Simulation summary

Within r²SCAN, CsPbI2Br perovskite (P4/mmm) (remark: doubtful: the cell and its end members may not have kept one structure) is found to have an alloy formation enthalpy from the Pm-3m parent compounds CsPbBr3 and CsPbI3 of 2.609 meV atom⁻¹. Within GGA-PBE, Cs2Pb2I5Br (#139) (remark: doubtful: the cell and its end members may not have kept one structure) is found to have an alloy formation enthalpy from the Pm-3m parent compounds CsPbBr3 and CsPbI3 of 2.523 meV atom⁻¹.